Simulation summary

amorphous Ga-Zn-O with Ga:Zn = 1:5, Zn atom (neighbours O at 1.93, 1.97 and 2.03 Å; nearest metal Zn at 2.80 Å; 1.5 Å from the defect) with the most spin in its sphere at an O vacancy (charge +1; the missing O was bonded to 4 Zn; nearest metals Zn at 1.5 Å, Zn at 2.0 Å, Zn at 2.0 Å, Zn at 2.9 Å and Zn at 3.5 Å); LAK on r2SCAN geometries (remark: not checked against measurements; a learned potential made the glass; the isotropic part lacks core polarization; this form is never the stable one in HSE06); A_iso(⁶⁷Zn): 130 MHz; ⁶⁷Zn HFC tensor principal value of least magnitude: 118 MHz; principal ⁶⁷Zn hyperfine coupling constant of intermediate magnitude: 124 MHz; ⁶⁷Zn hyperfine tensor eigenvalue of greatest magnitude: 148 MHz
amorphous 1:1:4 indium-gallium-zinc oxide, Zn atom (neighbours O at 1.93, 1.95, 2.01 and 2.19 Å; nearest metal Zn at 2.70 Å; 2.62 Å from the defect) at interstitial H (charge 0; as H on metal; nearest metals Zn at 1.8 Å, Zn at 2.0 Å, In at 2.4 Å, Zn at 2.6 Å and In at 3.0 Å); LAK on r2SCAN geometries (remark: a learned potential made the glass; the structure isn't a minimum in HSE06; the isotropic part lacks core polarization; this form is never the stable one in HSE06); A_iso(⁶⁷Zn): -13.1 MHz; ⁶⁷Zn HFC tensor principal value of least magnitude: -12.7 MHz; principal ⁶⁷Zn hyperfine coupling constant of intermediate magnitude: -13.1 MHz; ⁶⁷Zn hyperfine tensor eigenvalue of greatest magnitude: -13.7 MHz
amorphous Ga-Zn-O with Ga:Zn = 1:2, Zn atom (neighbours O at 1.92, 2.01 and 2.03 Å; H at 1.61 Å; nearest metal Zn at 2.78 Å; 1.61 Å from the defect) at an O vacancy holding one H (charge 0; as H on metal; the missing O was bonded to 1 Ga and 3 Zn; nearest metals Ga at 2.0 Å, Zn at 2.0 Å, Zn at 2.3 Å, Zn at 2.6 Å and Ga at 3.5 Å); HSE06 on r2SCAN geometries (remark: not checked against measurements; a learned potential made the glass; the isotropic part lacks core polarization; this form is never the stable one in HSE06); A_iso(⁶⁷Zn): 26.3 MHz; ⁶⁷Zn HFC tensor principal value of least magnitude: 24.6 MHz; principal ⁶⁷Zn hyperfine coupling constant of intermediate magnitude: 25.1 MHz; ⁶⁷Zn hyperfine tensor eigenvalue of greatest magnitude: 29.1 MHz
amorphous 1:3:2 indium-gallium-zinc oxide, Zn atom (neighbours O at 1.88, 1.95, 1.96 and 2.27 Å; nearest metal Ga at 2.94 Å; 4.4 Å from the defect) at an O vacancy (charge +1; the missing O was bonded to 3 Ga; nearest metals Ga at 1.7 Å, Ga at 1.9 Å, Ga at 2.2 Å, Ga at 3.4 Å and Ga at 3.5 Å); r2SCAN (remark: not checked against measurements; a learned potential made the glass; the isotropic part lacks core polarization; this form is never the stable one in HSE06); A_iso(⁶⁷Zn): 6.5 MHz; ⁶⁷Zn HFC tensor principal value of least magnitude: 5.6 MHz; principal ⁶⁷Zn hyperfine coupling constant of intermediate magnitude: 6.3 MHz; ⁶⁷Zn hyperfine tensor eigenvalue of greatest magnitude: 7.4 MHz
a-InGaZnO4 obtained at a quenching rate of 3 K ps⁻¹, Zn atom (neighbours O at 1.87, 1.87 and 2.08 Å; nearest metal Zn at 2.92 Å; 2.12 Å from the defect) at an O vacancy (charge +1; the missing O was bonded to 1 Ga and 2 Zn; nearest metals Ga at 1.8 Å, Zn at 2.1 Å, Zn at 2.1 Å, Zn at 3.2 Å and Zn at 3.5 Å); HSE06 on r2SCAN geometries (remark: not checked against measurements; a learned potential made the glass; the isotropic part lacks core polarization; this form is never the stable one in HSE06); A_iso(⁶⁷Zn): -2.5 MHz; ⁶⁷Zn HFC tensor principal value of least magnitude: -1.9 MHz; principal ⁶⁷Zn hyperfine coupling constant of intermediate magnitude: 2.4 MHz; ⁶⁷Zn hyperfine tensor eigenvalue of greatest magnitude: -7.9 MHz
amorphous 2:1:2 indium-gallium-zinc oxide, Zn atom (neighbours O at 1.93, 1.96 and 2.01 Å; nearest metal Zn at 2.81 Å; 1.47 Å from the defect) with the most spin in its sphere at an O vacancy (charge +1; the missing O was bonded to 1 In and 3 Zn; nearest metals Zn at 1.5 Å, Zn at 2.1 Å, In at 2.5 Å, Zn at 3.5 Å and Ga at 3.6 Å); r2SCAN (remark: not checked against measurements; a learned potential made the glass; it may ionize in a larger cell; the isotropic part lacks core polarization; this form is never the stable one in HSE06); A_iso(⁶⁷Zn): 383 MHz; ⁶⁷Zn HFC tensor principal value of least magnitude: 372 MHz; principal ⁶⁷Zn hyperfine coupling constant of intermediate magnitude: 373 MHz; ⁶⁷Zn hyperfine tensor eigenvalue of greatest magnitude: 404 MHz
amorphous In-Zn-O with In:Zn = 1:1, Zn atom (neighbours O at 1.87, 1.90 and 2.03 Å; nearest metal In at 2.80 Å; 1.8 Å from the defect) at an O vacancy (charge +1; the missing O was bonded to 1 In and 2 Zn; nearest metals Zn at 1.8 Å, In at 2.0 Å, Zn at 2.3 Å, Zn at 3.4 Å and Zn at 3.5 Å); r2SCAN (remark: not checked against measurements; a learned potential made the glass; the isotropic part lacks core polarization; this form is never the stable one in HSE06); A_iso(⁶⁷Zn): 108 MHz; ⁶⁷Zn HFC tensor principal value of least magnitude: 96.0 MHz; principal ⁶⁷Zn hyperfine coupling constant of intermediate magnitude: 101 MHz; ⁶⁷Zn hyperfine tensor eigenvalue of greatest magnitude: 127 MHz
amorphous Ga-Zn-O with Ga:Zn = 1:1, Zn atom (neighbours O at 1.88, 1.97 and 2.03 Å; nearest metal Ga at 2.74 Å; 1.54 Å from the defect) at an O vacancy (charge +1; the missing O was bonded to 2 Ga and 1 Zn; nearest metals Zn at 1.5 Å, Ga at 1.8 Å, Ga at 3.0 Å, Ga at 3.1 Å and Ga at 3.3 Å); r2SCAN (remark: not checked against measurements; a learned potential made the glass; the isotropic part lacks core polarization; this form is never the stable one in HSE06); A_iso(⁶⁷Zn): 166 MHz; ⁶⁷Zn HFC tensor principal value of least magnitude: 157 MHz; principal ⁶⁷Zn hyperfine coupling constant of intermediate magnitude: 160 MHz; ⁶⁷Zn hyperfine tensor eigenvalue of greatest magnitude: 182 MHz
amorphous Ga-Zn-O with Ga:Zn = 5:1, Zn atom (neighbours O at 1.96, 1.97, 1.98 and 2.06 Å; H at 1.85 Å; nearest metal Ga at 2.96 Å; 1.85 Å from the defect) at an O vacancy holding one H (charge 0; as H on metal; the missing O was bonded to 2 Ga and 1 Zn; nearest metals Ga at 1.6 Å, Ga at 1.8 Å, Zn at 2.2 Å, Ga at 2.9 Å and Ga at 3.1 Å); r2SCAN (remark: not checked against measurements; a learned potential made the glass; it may ionize in a larger cell; the isotropic part lacks core polarization; this form is never the stable one in HSE06); A_iso(⁶⁷Zn): 29.8 MHz; ⁶⁷Zn HFC tensor principal value of least magnitude: 27.0 MHz; principal ⁶⁷Zn hyperfine coupling constant of intermediate magnitude: 28.2 MHz; ⁶⁷Zn hyperfine tensor eigenvalue of greatest magnitude: 34.3 MHz
amorphous 1:3:6 indium-gallium-zinc oxide, Zn atom (neighbours O at 1.92, 1.97 and 1.98 Å; nearest metal Zn at 2.99 Å; 1.75 Å from the defect) at an O vacancy (charge +1; the missing O was bonded to 1 Ga and 2 Zn; nearest metals Zn at 1.8 Å, Ga at 1.8 Å, Ga at 2.8 Å, Zn at 2.9 Å and Zn at 3.4 Å); LAK on r2SCAN geometries (remark: not checked against measurements; a learned potential made the glass; it may ionize in a larger cell; the isotropic part lacks core polarization; this form is never the stable one in HSE06); A_iso(⁶⁷Zn): 248 MHz; ⁶⁷Zn HFC tensor principal value of least magnitude: 238 MHz; principal ⁶⁷Zn hyperfine coupling constant of intermediate magnitude: 239 MHz; ⁶⁷Zn hyperfine tensor eigenvalue of greatest magnitude: 266 MHz
amorphous 5:1:6 indium-gallium-zinc oxide, Zn atom (neighbours O at 1.88, 1.93, 1.98 and 2.07 Å; nearest metal Zn at 2.74 Å; 4.34 Å from the defect) at interstitial H (charge 0; as H on metal; nearest metals Zn at 1.7 Å, Zn at 2.0 Å, Zn at 2.5 Å, In at 2.6 Å and Zn at 3.0 Å); LAK on r2SCAN geometries (remark: a learned potential made the glass; the structure isn't a minimum in HSE06; the isotropic part lacks core polarization; this form is never the stable one in HSE06); A_iso(⁶⁷Zn): -10.6 MHz; ⁶⁷Zn HFC tensor principal value of least magnitude: -4.9 MHz; principal ⁶⁷Zn hyperfine coupling constant of intermediate magnitude: -12.1 MHz; ⁶⁷Zn hyperfine tensor eigenvalue of greatest magnitude: -14.8 MHz
amorphous In-Ga-Zn oxide (In:Ga:Zn = 1:1:2), Zn atom (neighbours O at 1.95, 1.96, 2.00 and 2.14 Å; H at 1.67 Å; nearest metal Zn at 2.82 Å; 1.67 Å from the defect) at interstitial H (charge 0; as H on metal; nearest metals Zn at 1.7 Å, In at 2.2 Å, Zn at 2.4 Å, Zn at 2.6 Å and Zn at 3.2 Å); HSE06 on r2SCAN geometries (remark: a learned potential made the glass; the structure isn't a minimum in HSE06; the isotropic part lacks core polarization; this form is never the stable one in HSE06); A_iso(⁶⁷Zn): -47.0 MHz; ⁶⁷Zn HFC tensor principal value of least magnitude: -29.4 MHz; principal ⁶⁷Zn hyperfine coupling constant of intermediate magnitude: -42.9 MHz; ⁶⁷Zn hyperfine tensor eigenvalue of greatest magnitude: -68.7 MHz
amorphous In-Zn-O with In:Zn = 1:5, Zn atom (neighbours O at 1.87, 1.91, 1.98 and 2.01 Å; nearest metal Zn at 2.77 Å; 3.29 Å from the defect) at interstitial H (charge 0; as H on metal; nearest metals Zn at 1.7 Å, Zn at 1.8 Å, Zn at 2.1 Å, Zn at 3.0 Å and Zn at 3.1 Å); LAK on r2SCAN geometries (remark: a learned potential made the glass; the structure isn't a minimum in HSE06; the isotropic part lacks core polarization; this form is never the stable one in HSE06); A_iso(⁶⁷Zn): -8.7 MHz; ⁶⁷Zn HFC tensor principal value of least magnitude: -6.1 MHz; principal ⁶⁷Zn hyperfine coupling constant of intermediate magnitude: -8.9 MHz; ⁶⁷Zn hyperfine tensor eigenvalue of greatest magnitude: -11.0 MHz
amorphous Ga-Zn-O with Ga:Zn = 2:1, Zn atom (neighbours O at 1.95, 1.95, 1.99 and 2.03 Å; nearest metal Ga at 2.93 Å; 2.83 Å from the defect) at interstitial H (charge 0; as H on metal; nearest metals Zn at 1.8 Å, Zn at 1.9 Å, Zn at 2.8 Å, Zn at 3.1 Å and Ga at 3.3 Å); HSE06 on r2SCAN geometries (remark: a learned potential made the glass; the isotropic part lacks core polarization; this form is never the stable one in HSE06); A_iso(⁶⁷Zn): -3.5 MHz; ⁶⁷Zn HFC tensor principal value of least magnitude: -3.2 MHz; principal ⁶⁷Zn hyperfine coupling constant of intermediate magnitude: -3.5 MHz; ⁶⁷Zn hyperfine tensor eigenvalue of greatest magnitude: -3.8 MHz
amorphous In-Zn-O with In:Zn = 1:3, Zn atom (neighbours O at 1.93, 1.95 and 1.98 Å; nearest metal Zn at 2.85 Å; 1.58 Å from the defect) at an O vacancy (charge +1; the missing O was bonded to 1 In and 3 Zn; nearest metals Zn at 1.6 Å, In at 2.1 Å, Zn at 2.1 Å, Zn at 2.5 Å and Zn at 3.1 Å); LAK on r2SCAN geometries (remark: not checked against measurements; a learned potential made the glass; it may ionize in a larger cell; the isotropic part lacks core polarization; this form is never the stable one in HSE06); A_iso(⁶⁷Zn): 144 MHz; ⁶⁷Zn HFC tensor principal value of least magnitude: 135 MHz; principal ⁶⁷Zn hyperfine coupling constant of intermediate magnitude: 137 MHz; ⁶⁷Zn hyperfine tensor eigenvalue of greatest magnitude: 160 MHz